First-principles data

| Compound | Case | Theory | Remark | Result |
|---|---|---|---|---|
| amorphous Si₃N₄ with NH₂ and NH surface densities of 4.3 and 4.3 nm⁻² | etch step (*N)2SiF2 + H2O(g) → (*N)SiF2(OH) + *NH (H2O breaking the Si-N back bond; once the site has reacted with 1 HF; the site also has a dative bond to *NH), at the Si that starts bonded to F at 1.64, F at 1.68, N at 1.86, N at 1.96 and N at 1.97 Å, whose 1.96 Å bond breaks, 1.16 nm² cell | r2SCAN+rVV10 | one patch of a glass that a learned potential made; one site of one small amorphous model; the surface is metastable, as it has a lower form | E_HOMO − E_vac of the slab before reaction -5.22 eV; position of the slab's lowest empty level prior to reaction, with the vacuum level set to zero -1.50 eV |
| initially bare Si(100), with buckled dimers (p(2×2)), after adsorbing 13.5 Cl per nm² | 1.18 nm² cell | r2SCAN+rVV10 | a rebuilt layer, which a real surface needn't reach; this method missed its lab check on level shifts | E_VBM − E_vac of the slab -6.35 eV; LUMO energy of the slab with respect to the vacuum level -4.77 eV |
| amorphous SiO2 with 4.1 OH per nm² | full inhibitor layer of (dimethylamino)trimethylsilane (bound by SiMe3(NMe2) + H* → SiC3H9* + C2H7N), 1.45 nm² cell, 2.8 molecules per nm² | r2SCAN+rVV10 | one patch of a glass that a learned potential made; the slab has a lower form | highest occupied state of the slab referenced to the vacuum level -6.93 eV; lowest unoccupied level of the slab relative to vacuum -1.22 eV |
| a-HfO₂ with a surface OH coverage of 6.7 per nm² | full inhibitor layer of ethanethiol (bound by EtSH + OH* → C2H5S* + H2O), 1.19 nm² cell, 3.3 molecules per nm² | r2SCAN+rVV10 | one patch of a glass that a learned potential made | highest occupied state of the slab referenced to the vacuum level -5.71 eV; lowest unoccupied level of the slab relative to vacuum -1.82 eV |
| AlN(101̄0) surface with one NH₂ bonded to each topmost Al atom and one H to each topmost N atom | reaction N-AlEt2* + H → N-AlEt(CH2CH2)* + H2 (hydrogen abstraction by a radical; following N-H* + AlEt3 → N-AlEt2* + C2H6; the grafted Al is bonded to one N and one NH2 of the surface), 0.93 nm² cell | r2SCAN+rVV10 | - | E_HOMO − E_vac of the slab before the reaction step -5.56 eV; slab ε_LUMO referenced to the vacuum level (before reaction) -1.38 eV; Δμz per cell at the TS relative to the surface before reaction (z along the outward normal) -0.18 e Å |
| H/Si₀.₅Ge₀.₅(100)-(2×1) at a coverage of one H on each dimer atom | etch step (*Si)GeH3 + *Si-H → *Si + *Si + GeH4(g) (GeH4 leaving, with a neighbour's H; once the site has reacted with 2 H2), at the Ge that starts bonded to H at 1.53, H at 1.53, H at 1.54 and Si at 2.39 Å, whose 2.39 Å bond breaks, 1.22 nm² cell | r2SCAN+rVV10 | its k-points omit Γ, so the gap may be too wide; one random arrangement of the alloy | E_HOMO − E_vac of the slab before reaction -5.09 eV; position of the slab's lowest empty level prior to reaction, with the vacuum level set to zero -3.30 eV |